Formula  System  Theory  Remark  Equilibrium trap charge state with EF at Ev of a-HfO2 [e]  Charge state of lowest formation energy at the conduction band minimum of amorphous HfO2 [e]
C replacing Hf near the interface of an amorphous HfO2 layer on amorphous SiO2  0.1 Å into the amorphous SiO2 from interface 2, at a site bonded to 7 O  r2SCAN  one site in one model; shallow levels aren't counted; includes a wider rearrangement of the stack; its depth differs with its charge  2  -4
oxygen vacancy near the a-HfO2/a-Al2O3 interface  0.9 Å into the amorphous HfO2 from interface 1  r2SCAN  one site in one model; shallow levels aren't counted; the defect moves or rebonds away from this site; a lower structure may be missing  2  0.00